First-principles data

When the reaction O-[C3H9Si]* + Hf(NO3)4 → O-Hf(NO3)3* + [C3H9Si]NO3 at a full inhibitor layer of (dimethylamino)trimethylsilane (bound by SiMe3(NMe2) + H* → SiC3H9* + C2H7N; 2.8 per nm²), less one molecule per cell, on a-SiO2 with a surface OH coverage of 4.1 per nm² (lateral cell area 1.45 nm², under 10 Pa of gas) is calculated with transition-state theory on rev-vdW-DF2//r2SCAN+rVV10 (remark: not checked against measurements; one patch of a glass that a learned potential made; the slab has a lower form; with estimated vibrations), the log10 of net reaction events per site per second at 150 °C, disregarding competing reactions is -18.7, the log10 of net reaction events per site per second at 250 °C, disregarding competing reactions is -15.7 and the log10 of net reaction events per site per second at 350 °C, disregarding competing reactions is -13.7.